Simulation summary

Calculations on AuAg2In2 (Fmm2) with DFT-LDA yield an electronic DOS in a window of about ±0.4 eV centered on the Fermi energy of 0.301 states/eV per atom.